formula; space group; functional; remark; formation energy referenced to the Cm phases of YScO4 and LaScO4 [meV atom⁻¹]
LaYSc2O8; Cm; DFT (LDA); doubtful: it includes the strain energy of another functional's geometry; 14.15